Calculated properties

Within DFT (r2SCAN), Mg2RhAg (P4/mmm, no. 123) is found to have a mean Bader atomic volume of magnesium of 5.6 Å3, a mean Bader atomic volume of rhodium of 27.4 Å3 and a mean Bader atomic volume of silver of 26.5 Å3.
Within r²SCAN+rVV10, Tl2NpBr2Cl4 (C2/m, no. 12) is found to have a distance to the convex hull of 5 meV atom⁻¹, an atomisation energy per atom of 3.64 eV/atom, a crystal density of 5.67 g/cm³ and a formation energy E_f calculated with spin–orbit coupling (SOC) of -1.618 eV/atom.
Within DFT (r2SCAN), BiSc3N2 (P63/mmc, no. 194) is found to have a N 2p PDOS per atom integrated over occupied states of 4.2 and a mean energy of the filled nitrogen 2p states measured from the Fermi level of -4.37 eV.
Ca2CrPt7P3 (I-4m2) was studied in DFT (r2SCAN), where its d_NN(Pt–P) equals 2.28 Å, its d_NN(Cr–Pt) equals 2.81 Å, its shortest Pt–Pt distance equals 2.81 Å and its d_NN(Ca–P) equals 3.03 Å.
TiIr2Zn (Fm-3m) was studied in DFT (r2SCAN), where its calculated energy gap equals 0.00 eV.
Zr6MnGe2 (P-62m, no. 189) was studied in DFT (r2SCAN), where its mean Bader atomic volume of zirconium equals 17.7 Å3, its mean Bader atomic volume of manganese equals 22.9 Å3 and its mean Bader atomic volume of germanium equals 26.3 Å3.
Within r²SCAN+rVV10, YScC (P3m1, no. 156) is found to have a mean Bader atomic volume of yttrium of 21.9 Å3, a mean Bader atomic volume of scandium of 19.0 Å3 and a mean Bader atomic volume of carbon of 20.4 Å3.
Zr2TaB6 (P6/mmm) was studied in DFT (r2SCAN), where its principal component of the electric field gradient at the zirconium site equals 3.56 ×10²¹ V/m², its Zr-site field-gradient asymmetry parameter equals 0.00, its Zr quadrupolar coupling constant C_Q (absolute value) equals 15.1 MHz, its Zr NQR frequency ν_NQR (highest line) equals 4.54 MHz, its principal component of the electric field gradient at the tantalum site equals 13.6 ×10²¹ V/m² and its Ta-site field-gradient asymmetry parameter equals 0.00.
Within r²SCAN+rVV10 shifted to the HSE06 gap, C5H4AgN2O6Re (P21/c, no. 14) is found to have a photon energy at which the direct absorption coefficient reaches 1 μm⁻¹ of 2.99 eV, a calculated absorption onset energy minus bandgap of 0.17 eV, a photon energy at which the direct absorption coefficient reaches 10 μm⁻¹ of 4.15 eV, a linear absorption coefficient (direct transitions, 589 nm) of 0.00 per μm and a maximum theoretical PV efficiency for a 0.5-micrometer-thick absorber (direct absorption only) of 3.2 %.
Ni3O4 (C2/m, no. 12) was studied in r²SCAN+U, where its J_s equals 0.34 T and its P(E_F) equals 100 %.
Within DFT (r2SCAN), Fe2RuPt8 (C2/m) is found to have a ħω_p of 3.89 eV, an rms Fermi velocity ⟨v_F²⟩^(1/2) of 3.28 ×10⁵ m/s, a figure of merit ρ_0λ of 13.1 ×10⁻¹⁶ Ω m², a plasma frequency along the direction where it is lowest of 3.29 eV, a largest principal plasma frequency of 4.46 eV and a ρλ along the most favorable axis of 9.62 ×10⁻¹⁶ Ω m².
Rb3PbNp2O9 (P-3m1, no. 164) was studied in r²SCAN+U, where its average partial charge on rubidium by Bader partitioning equals 0.85 e, its average partial charge on lead by Bader partitioning equals 1.82 e, its average partial charge on neptunium by Bader partitioning equals 2.80 e and its average partial charge on oxygen by Bader partitioning equals -1.11 e.
Within DFT (r2SCAN), Sc2NiGe (P21/m, no. 11) is found to have an ε′(633 nm) of 0.34 and an absorptive part ε_2 of the complex permittivity for 633 nm light of 19.
Within r²SCAN+rVV10 shifted to the HSE06 gap, C7H3Li2NO4 (C2/c) is found to have a photon energy at which the direct absorption coefficient reaches 1 μm⁻¹ of 4.98 eV, a calculated absorption onset energy minus bandgap of 0.23 eV, a photon energy at which the direct absorption coefficient reaches 10 μm⁻¹ of 5.20 eV, a linear absorption coefficient (direct transitions, 589 nm) of 0.00 per μm and a maximum theoretical PV efficiency for a 0.5-micrometer-thick absorber (direct absorption only) of 0.0 %.
MgPd2In (P4/mmm, no. 123) was studied in DFT (r2SCAN), where its average partial charge on magnesium by Bader partitioning equals 1.60 e, its average partial charge on palladium by Bader partitioning equals -1.04 e and its average partial charge on indium by Bader partitioning equals 0.47 e.
MgHfZnSn (Pmmm) was studied in DFT (r2SCAN), where its orbital-resolved DOS at E_F for Hf 5d (eV⁻¹ per Hf atom) equals 0.84, its orbital-resolved DOS at E_F for Zn 3d (eV⁻¹ per Zn atom) equals 0.011, its orbital-resolved DOS at E_F for Sn 5s (eV⁻¹ per Sn atom) equals 0.033 and its orbital-resolved DOS at E_F for Sn 5p (eV⁻¹ per Sn atom) equals 0.22.